| compound | space group | theory | average electron effective mass [m_0] |
|---|---|---|---|
| LaY3O4Br2I2 | I4mm, No. 107 | r²SCAN+D3(BJ) | 1.70 |
| BaAl2SnO6 | P-3m1, No. 164 | SG4 | 0.39 |